{"formula": "CoAsP", "sg": "P21", "xc": "r²SCAN", "number of 3d electrons per cobalt atom in filled states": 7.9, "occupied Co 3d band center relative to the valence band maximum [eV]": -2.17, "number of 4s electrons per arsenic atom in filled states": 1.7, "occupied As 4s band center relative to the valence band maximum [eV]": -11.13, "number of 4p electrons per arsenic atom in filled states": 3.4, "occupied As 4p band center relative to the valence band maximum [eV]": -3.83}
{"formula": "rhombohedral AlAu4Cu2Sb", "sg": "R-3m", "xc": "r²SCAN", "number of 3d electrons per copper atom in filled states": 9.8, "EF-referenced center of mass of the occupied Cu 3d partial DOS [eV]": -2.68, "number of 5d electrons per gold atom in filled states": 9.7, "EF-referenced center of mass of the occupied Au 5d partial DOS [eV]": -5.22, "number of 3p electrons per aluminum atom in filled states": 2.6, "EF-referenced center of mass of the occupied Al 3p partial DOS [eV]": -4.79}
{"formula": "BaSrCuGe3", "sg": "Fmmm", "xc": "r²SCAN", "number of 4p electrons per germanium atom in filled states": 3.4, "EF-referenced center of mass of the occupied Ge 4p partial DOS [eV]": -2.62}
{"formula": "tetragonal AuNi2Sc3", "sg": "P4/mmm", "xc": "r²SCAN", "number of 3d electrons per scandium atom in filled states": 1.9, "EF-referenced center of mass of the occupied Sc 3d partial DOS [eV]": -2.17, "number of 3d electrons per nickel atom in filled states": 8.9, "EF-referenced center of mass of the occupied Ni 3d partial DOS [eV]": -2.08, "number of 5d electrons per gold atom in filled states": 9.6, "EF-referenced center of mass of the occupied Au 5d partial DOS [eV]": -5.29}
{"formula": "tetragonal Bi3Ba6O2", "sg": "I4/mmm", "xc": "r2SCAN+rVV10", "number of 5p electrons per barium atom in filled states": 5.9, "EF-referenced center of mass of the occupied Ba 5p partial DOS [eV]": -12.86, "number of 6s electrons per bismuth atom in filled states": 1.8, "EF-referenced center of mass of the occupied Bi 6s partial DOS [eV]": -9.26, "number of 6p electrons per bismuth atom in filled states": 4.7, "EF-referenced center of mass of the occupied Bi 6p partial DOS [eV]": -0.64}
{"formula": "monoclinic PdCsTe", "sg": "C2/m", "xc": "r2SCAN+rVV10", "number of 5p electrons per cesium atom in filled states": 6.0, "EF-referenced center of mass of the occupied Cs 5p partial DOS [eV]": -9.23, "number of 4d electrons per palladium atom in filled states": 9.4, "EF-referenced center of mass of the occupied Pd 4d partial DOS [eV]": -2.52, "number of 5s electrons per tellurium atom in filled states": 1.8, "EF-referenced center of mass of the occupied Te 5s partial DOS [eV]": -11.38}
{"formula": "BaGeF6", "sg": "R-3m", "xc": "r²SCAN", "number of 2p electrons per fluorine atom in filled states": 5.7, "occupied F 2p band center relative to the valence band maximum [eV]": -1.74}
{"formula": "tetragonal Ga3PtY", "sg": "I4mm", "xc": "r²SCAN", "number of 4d electrons per yttrium atom in filled states": 2.0, "EF-referenced center of mass of the occupied Y 4d partial DOS [eV]": -2.47, "number of 5d electrons per platinum atom in filled states": 8.9, "EF-referenced center of mass of the occupied Pt 5d partial DOS [eV]": -3.84, "number of 4s electrons per gallium atom in filled states": 1.0, "EF-referenced center of mass of the occupied Ga 4s partial DOS [eV]": -6.88}
{"formula": "orthorhombic InYSi", "sg": "Cmcm", "xc": "r²SCAN", "number of 4d electrons per yttrium atom in filled states": 2.2, "EF-referenced center of mass of the occupied Y 4d partial DOS [eV]": -2.41, "number of 5s electrons per indium atom in filled states": 1.2, "EF-referenced center of mass of the occupied In 5s partial DOS [eV]": -5.23, "number of 5p electrons per indium atom in filled states": 2.0, "EF-referenced center of mass of the occupied In 5p partial DOS [eV]": -3.04}
{"formula": "monoclinic C10H11Cl2NO2", "sg": "Pc", "xc": "r2SCAN+rVV10", "number of 2p electrons per nitrogen atom in filled states": 1.8, "occupied N 2p band center relative to the valence band maximum [eV]": -8.08, "number of 3p electrons per chlorine atom in filled states": 5.1, "occupied Cl 3p band center relative to the valence band maximum [eV]": -2.32}
{"formula": "Ca3Al4Si2", "sg": "C2/m", "xc": "r²SCAN", "number of 3p electrons per aluminum atom in filled states": 2.7, "EF-referenced center of mass of the occupied Al 3p partial DOS [eV]": -2.67, "number of 3p electrons per silicon atom in filled states": 3.5, "EF-referenced center of mass of the occupied Si 3p partial DOS [eV]": -2.91}
{"formula": "Rb2NbI2Cl4", "sg": "Fmmm", "xc": "r2SCAN+rVV10", "number of 4p electrons per rubidium atom in filled states": 6.0, "occupied Rb 4p band center relative to the valence band maximum [eV]": -10.92, "number of 4d electrons per niobium atom in filled states": 3.6, "number of 5p electrons per iodine atom in filled states": 5.4, "occupied I 5p band center relative to the valence band maximum [eV]": -2.25, "number of 3p electrons per chlorine atom in filled states": 5.5}